First-principles data

With ωB97M-V//ωB97X-D3(BJ), we obtain for the gas-phase dissociation MeSO3H⁺ → CH3SO3 + H⁺ (parent molecule: methanesulfonic acid) (remark: not checked against measurements) a ΔE of dissociation at 0 K of 7.21 eV.